Computed values

| compound | symmetry | system | functional | remark | a_iso(²⁷Al) [MHz] | b(²⁷Al) = (A∥ − A_iso)/2 [MHz] |
|---|---|---|---|---|---|---|
| wurtzite aluminium nitride | P6₃mc | B_{Al}–O_{N}, charge 0, spin 1/2, about Cs symmetry, nucleus: Al with 4 N at 1.88 to 1.93 Å and 1 B at 2.46 Å, 2.46 Å from the atom with the most spin, mean of 2 alike | r²SCAN on HSE06 geometries | the isotropic part lacks core polarization | -12.1 | 5.53 |
| alpha-Al2O3 | R-3c | Au on Al's site, charge 0, spin 1, about C3 symmetry, nucleus: Al with 6 O at 1.84 to 1.97 Å, 2.85 Å from the atom with the most spin, mean of 3 alike | DFT-HSE06 | the isotropic part lacks core polarization | -4.02 | 0.49 |
| ordered Hf₀.₅Zr₀.₅O₂ | Pc | Al_{Zr}–Si_{Hf}, polar orthorhombic phase, Hf and Zr in alternate (001) planes, charge 0, spin 1/2, about C1 symmetry, nucleus: Al with 6 O at 1.91 to 2.12 Å, part of the defect, 4.34 Å from the atom with the most spin | DD-PBE0 on HSE06 geometries | a lower, rearranged state exists; the isotropic part lacks core polarization | -0.21 | 0.22 |
| 4H-carborundum | - | Al_{Si}–Fᵢ, 4H polytype, charge -1, spin 1/2, on the hexagonal site of Si, about C1 symmetry, nucleus: Al with 1 F at 1.77 Å and 3 C at 1.94 to 1.99 Å, part of the defect, 2.44 Å from the atom with the most spin | DD-PBE0 on HSE06 geometries | this charge is never the stable one; the isotropic part lacks core polarization | -14.1 | 6.42 |
| wurtzite gallium mononitride | - | Al_{Ga}–B_{Ga}, charge +1, spin 1/2, about Cs symmetry, nucleus: Al with 4 N at 1.88 to 1.89 Å, part of the defect, 1.89 Å from the atom with the most spin | r²SCAN on HSE06 geometries | the isotropic part lacks core polarization | -28.9 | 0.81 |